[r2SCAN ΔSCF on r2SCAN+rVV10 geometries] bare MgO(100), surface Mg atom (bonded to 5 O, and to F of the adsorbate; 0.1 Å above the adsorbate-free surface's top heavy atom; one of 2 alike) beside intact adsorbed ClF3, coverage 0.71 per nm² (remark: its lab check passed, but had no case like this; at best metastable, as a reacted form is lower): Mg 2p3/2 chemical shift referenced to the substrate's own Mg 2p3/2 line = 0.68 eV, Mg 2p3/2 BE shift from the substrate line (initial-state part only) = 0.43 eV, Mg 2p3/2 final-state shift vs. the substrate line = 0.25 eV